DFT results

formula	symmetry	case	method	remark	result
SiH₂CH₃ adsorbed on the (010) surface of ScSi with mixed Sc/Si termination (lattice parameters c < a < b)	-	-	rev-vdW-DF2	the program warned about an electronic state	net QTAIM charge on the adsorbate -0.67 e; change in work function due to adsorption of one adsorbate per 1.16 nm² 0.53 eV; highest harmonic vibrational frequency of the adsorbate 3010 cm^-1
sinoite (disilicon dinitride oxide)	-	N vacancy (V_N), charge +2, spin 1/2, about C1 symmetry, nucleus: N with 3 Si at 1.69 to 1.74 Å, 1.69 Å from the atom with the most spin	DFT-HSE06	this charge is never the stable one	smallest-magnitude principal value of the ¹⁴N hyperfine tensor 9.59 MHz; nitrogen-14 hyperfine interaction tensor eigenvalue with the middle absolute value 9.74 MHz; largest-magnitude principal component of the nitrogen-14 hyperfine interaction 18.6 MHz; core contribution to A_iso(¹⁴N) -2.57 MHz
decomposition of surface-bound CCO to surface-bound C2 and oxygen adatom on Rh(111)	-	-	r2SCAN+rVV10//rev-vdW-DF2	not checked against measurements; the slab's lower magnetic state isn't used	surface reaction energy ΔE, each adsorbate in its own cell 0.73 eV
bare (0001) surface of α-Al₂O₃	-	etch step NF3(g) → F (on 1 Al) + NF2 (on 1 O) (NF3 breaking its N-F bond), surface unit cell of 1.37 nm²	transition-state theory on HSE06-D3(BJ)//r2SCAN+rVV10	not checked against measurements; a lower path may exist	log10 r (r in s⁻¹ per free site) from the gas phase at 1 Torr, 25 °C 3.9; log10 r (r in s⁻¹ per free site) from the gas phase at 1 Torr, 250 °C 3.2; log10 r (r in s⁻¹ per free site) from the gas phase at 1 Torr, 600 °C 3.0; log10 k (k in s⁻¹) at 25 °C, starting from the adsorbed state 6.8; log10 k (k in s⁻¹) at 250 °C, starting from the adsorbed state 9.6; log10 k (k in s⁻¹) at 600 °C, starting from the adsorbed state 11.1
the gas-phase oxidative addition Rh(MeCp) + HI → RhH(MeCp)I	-	-	ωB97M-V//ωB97X-D3(BJ)	this method missed its lab check on transition metals' reaction enthalpies	ΔH_rxn at 298 K -221.9 kJ/mol; ΔG of reaction at 100 °C and 1 bar -163.4 kJ/mol; ΔG of reaction at 200 °C and 1 bar -147.1 kJ/mol; ΔG of reaction at 300 °C and 1 bar -130.7 kJ/mol; ΔG of reaction at 400 °C and 1 bar -114.4 kJ/mol
amorphous InGaZnO4 of low density (5.24 g/cm³)	-	Ga atom (bonded to 4 O at 1.79 to 1.86 Å), defect-free, quenched sample 6	HSE06 on r2SCAN geometries	such values missed their lab check; a learned potential made the glass	⁷¹Ga quadrupole coupling constant (C_Q) 14.0 MHz
SiFI⁻ + F dissociation channel of electron attachment to an isolated SiF₂I molecule	-	-	CCSD(T)//ωB97X-D3(BJ)	not checked against measurements	E_th (thermochemical, 0 K) 3.51 eV
wurtzite GaN with Mg on 8.33% of the cation sites and Hf on 8.33% of the cation sites	-	(0001) film at +2% biaxial strain, one quasi-random Ga40Mg4Hf4N48 cell, single domain	r2SCAN+rVV10	this method missed its lab check	effective thin-film piezoelectric coefficient d33,f (substrate-clamped, along the surface normal) 5.55 pm/V
gaseous NH3	-	name: ammonia	ωB97M-V without VV10//ωB97X-D3(BJ)	-	magnitude of the dipole moment 1.52 D; mean static electronic polarisability 2.07 Å3
W at the Σ13 (314̄0)[0001] symmetric tilt grain boundary in hcp Ru	-	substitutional at the most compressed Ru site, one solute per 0.83 nm²	DFT-r2SCAN	this method missed its lab check	ΔE_seg (bulk Ru substitutional reference, negative = exothermic segregation) -0.14 eV
BN	F-43m	interstitial Mg	DFT-r2SCAN	a lower state may be missing	number of unpaired spins in charge state +2 0.0; number of unpaired spins in charge state +1 1; number of unpaired spins in charge state 0 0.0; μ_Mg in the PAW sphere at defect charge state q = +1 0.02 Bohr magnetons
substitutional Cr–Se vacancy complex, with Cr at the W site, in freestanding monolayer 2H-WSe₂	-	-	DFT-HSE06	a hybrid suits the metal reservoir poorly; a lower bound, as the guest's own compounds aren't counted; not checked against measurements	formation energy of the neutral defect, W-rich, relative to body-centred cubic Cr 2.76 eV; formation energy of the neutral defect, Se-rich, relative to body-centred cubic Cr 1.78 eV
hydroxylated (101) face of α-cristobalite SiO₂ with 4.9 OH nm⁻² present as single silanols	-	band of the Si-O stretch of OH bonded to Si (mixed with the motion of the slab's own bonds; bend of OH bonded to Si; one mode per cell) at the reacting site before the step O-HfCl3* + N2H4 → O-HfCl2(NHNH2)* + HCl (earlier: HfCl4 binds at O-H and loses Cl as HCl), 1.6 nm² supercell	r2SCAN+rVV10	-	average bond length for the stretching mode 1.619 Å; longitudinal interatomic force constant (Cartesian IFC) of the bond 27.7 eV/Å²; contrib. of named motion to band 47 %
pristine p(2×2)-reconstructed Si(100) with buckled dimers	-	C atom (bonded to 3 H and O) of intact adsorbed SiMe3(OMe), at a coverage of 0.85/nm²	r2SCAN+rVV10	at best metastable, as a reacted form is lower	C-H bond distance 1.09 Å; C-O bond distance 1.47 Å; height h above the top non-H atom of the adsorbate-free slab 1.2 Å
hydroxylated monoclinic ZrO2(-111), with 4.5 bridging OH per nm²	-	reaction O-H* + GaMe3 → O-GaMe2* + CH4 (first ligand exchange), 1.33 nm² cell	HSE06-D3(BJ)//r2SCAN+rVV10	r2SCAN+rVV10 missed its lab check on barriers	activation barrier from the adsorbed state 1.08 eV; saddle-point energy relative to the separated reactants -0.42 eV; reverse activation energy from the adsorbed products 0.98 eV
cuprite (cuprous oxide)	-	Ru interstitial (Ruᵢ)	DFT-HSE06	the guest may have taken a host atom's site	nearest-neighbour Ru–O distance, charge state +1 1.97 Å; nearest-neighbour Ru–O distance, charge state 0 1.96 Å
[Fe(C₂H₃O₂)(H₂O)₅]⁺(aq)	-	octahedral, quintet, ligand bound by 1 carboxyl O; ligand, in any protonation state: acetate	ωB97M-V/SMD//B3LYP-D4 with 12 explicit outer waters	-	sum of IAO charges on the outer-shell water molecules 0.31 e
substrate-free Hf₀.₅Zr₀.₅O₂ film with a thickness of 6 cation layers, cut parallel to the (100) plane of the polar Pca21 crystal	-	polar c axis, alternating Hf and Zr planes, under +1.5% biaxial strain, clean surfaces	r2SCAN on r2SCAN+rVV10 geometries	not checked against measurements	parent-crystal energy at the film's strain, referenced to the bulk monoclinic P21/c phase at zero strain 69.1 meV per cation
amorphous indium gallium zinc oxide with an atomic ratio of In:Ga:Zn = 2:1:2	-	In atom (neighbours O at 2.09, 2.11, 2.13, 2.16 and 2.19 Å; nearest metal Zn at 3.03 Å; 4.77 Å from the defect) at an O vacancy (charge +1; the missing O was bonded to 2 Ga and 1 Zn; nearest metals Ga at 1.7 Å, Zn at 2.0 Å, Ga at 2.3 Å, Zn at 3.0 Å and In at 3.1 Å)	DFT-r2SCAN	not checked against measurements; a learned potential made the glass; it may ionize in a larger cell; this method's Ga and In couplings were 30 to 70% too small in two measured radicals; the isotropic part lacks core polarization; this form is never the stable one in HSE06	a_iso(¹¹⁵In) 208 MHz; smallest-magnitude principal value of the ¹¹⁵In hyperfine tensor 204 MHz; intermediate-magnitude principal value of the ¹¹⁵In hyperfine tensor 204 MHz; A_max(¹¹⁵In) (hyperfine principal value of largest magnitude) 216 MHz
parallel bilayer of H-MoTe2 midway between AbA BcB and AbA CaC stacking	-	stacking listed bottom to top, anions in uppercase, symmetric dual-gate doping, electronic temperature 300 K, fixed atomic positions	rev-vdW-DF2	not checked against measurements	electronic free-energy difference ΔF from the AbA BcB configuration at 3×10¹³ holes/cm² 23.38 meV per unit cell; electronic free-energy difference ΔF from the AbA BcB configuration at 1×10¹³ holes/cm² 22.88 meV per unit cell; electronic free-energy difference ΔF from the AbA BcB configuration at 0.3×10¹³ holes/cm² 22.61 meV per unit cell; electronic free energy relative to AbA BcB stacking with no carriers 22.48 meV per unit cell; electronic free-energy difference ΔF from the AbA BcB configuration at 0.3×10¹³ electrons/cm² 22.49 meV per unit cell; electronic free-energy difference ΔF from the AbA BcB configuration at 1×10¹³ electrons/cm² 22.48 meV per unit cell
EI fragmentation GaH₂(OH₂) + e⁻ → [H₂O]⁺ + GaH₂ + 2e⁻ (gas phase)	-	-	ωB97M-V//ωB97X-D3(BJ)	not checked against measurements	E_th (thermochemical, 0 K) 12.85 eV
amorphous In-Ga-O with In:Ga = 3:1	-	O atom (bonded to 2 In and 1 Ga; 2.35 Å from the defect) at an O vacancy holding one H (charge +1; as H on metal; the missing O was bonded to 3 In and 1 Ga; nearest metals Ga at 1.7 Å, In at 2.2 Å, In at 2.5 Å, Ga at 3.3 Å and In at 3.4 Å)	DFT-r2SCAN	such values missed their lab check; a learned potential made the glass	¹⁷O QCC (C_Q) 5.70 MHz; asymmetry parameter η of the electric field gradient tensor 0.28
clean (110) facet of W	-	reaction Ru(EtCp)(dmpd) → Ru(dmpd)* + EtCp* (Ru(EtCp)(dmpd) = (2,4-dimethylpentadienyl)(ethylcyclopentadienyl)ruthenium), 1.13 nm² supercell, gas pressure 10 Pa	transition-state theory on optB88-vdW//r2SCAN+rVV10	r2SCAN+rVV10 missed its lab check on sticking probabilities; a higher saddle may lie on the way; crowded by its periodic images; the adsorbed molecule has a nearly broken bond; the saddle may be that of another motion	k_B T² d ln k/dT for the reaction from the adsorbed state at 250 °C 0.95 eV; lg(k/s⁻¹) for the reaction starting from the adsorbed state, 250 °C 5.3
amorphous phase of Rh₈₀P₂₀	-	formed by rapid cooling of the melt	LDA on PBEsol geometries	a learned potential made the glass	g(E_F) 1.2 states/(eV atom)
isolated Ti adatom on a freestanding 2H-phase WS₂ monolayer biaxially stretched by 4%	-	-	r2SCAN+rVV10	such values missed their lab check	E(+/2+) - E_VBM -0.36 eV; E_CBM - E(+/2+) 1.38 eV; (+2/+1) charge transition level relative to the vacuum level -6.05 eV; E(0/+) - E_VBM 0.22 eV; E_CBM - E(0/+) 0.80 eV; (+1/0) charge transition level relative to the vacuum level -5.47 eV
the gas-phase dissociative ionization e⁻ + ZnMe(OSiMe3) → ZnMe + OSiMe3⁺ (rearranged) + 2 e⁻	-	-	r2SCAN-D4//ωB97X-D3(BJ)	not checked against measurements	E_th (thermochemical, 0 K) 10.57 eV
polar Pca2₁ ZrO₂ containing Sr on 3.12% of cation sites together with compensating O-site vacancies on 1.56% of O sites	-	(111) epitaxial film, biaxial strain of +2%, alloy modelled by one Zr₃₁SrO₆₃ SQS, spatially uniform switching where the spacer layers turn polar and the polar layers turn into spacers	DFT (LDA)	not checked against measurements	barrier height for polarization switching 28.2 meV per formula unit; reaction energy of polarization switching, E_final − E_initial, without dopant rearrangement 12.9 meV per formula unit; ferroelectric polarization P_s along c, half of the total reversal 2P_s 46.9 μC cm⁻²
reaction MoOCl4(g) + 5/3 Si3H8(g) → MoSi2(s) + 2 SiCl2(g) + SiO(g) + 20/3 H2(g)	-	-	ωB97M(2) with measured sublimation enthalpies and rev-vdW-DF2's formation energy of the solid	the same calculation in ωB97M-V missed its lab check	heat of reaction at 298 K (ΔH) -1.60 eV
SrTiO₃/CaTiO₃ superlattice (perovskite structure, (111) orientation)	-	alternating blocks of 3 and 1 cation layers, unstressed cell, SG P1	r2SCAN+rVV10	not checked against measurements	maximum displacement d_max of O from its ideal site 0.32 Å
ReO₂(OH)⁻(g) → ReO₂(g) + OH⁻(g)	-	-	ωB97M-V//ωB97X-D3(BJ)	not checked against measurements	dissociation energy (T = 0 K) 5.42 eV
amorphous Ga2O3	-	O vacancy holding one H (charge 0; as H on metal; the missing O was bonded to 3 Ga; nearest metals Ga at 1.7 Å, Ga at 1.8 Å, Ga at 2.1 Å, Ga at 3.4 Å and Ga at 3.4 Å)	DFT-HSE06	not checked against measurements; a learned potential made the glass	energy of charge state q minus the mean energy of states q−1 and q+1 (q is never stable when positive) 1.05 eV
gas-phase reaction PMe3 + H2O → PMe2(OH) + CH4	-	-	ωB97M-V//PBE0-D3(BJ)	not checked against measurements	enthalpy of reaction at 298 K -42.4 kJ/mol; free energy change ΔG for the reaction at 298 K, 1 bar -43 kJ/mol; free energy change ΔG for the reaction at 500 K, 1 bar -43 kJ/mol; free energy change ΔG for the reaction at 700 K, 1 bar -43 kJ/mol